anatase TiO2(001) fluorinated with 4.7 terminal F nm⁻², with 2.3 O nm⁻² each exchanged for 2 F, 1.28 nm^2 surface supercell
functional: r2SCAN+rVV10
remark: a rebuilt layer, which a real surface needn't reach; from a provisional projection
average F–Ti ICOHP of added F bonded to 2 Ti: -3.27 eV
ICOBI-derived mean bond order of F–Ti bonds formed by added F having 2 Ti in the first coordination shell: 0.39

rearranged bare-surface C54-TiSi2(001) with 0.6 F atoms per nm² adsorbed, 1.57 nm^2 surface supercell
functional: r2SCAN+rVV10
remark: a rebuilt layer, which a real surface needn't reach; from a provisional projection
average F–Ti ICOHP of added F bonded to 2 Ti: -3.20 eV
ICOBI-derived mean bond order of F–Ti bonds formed by added F having 2 Ti in the first coordination shell: 0.37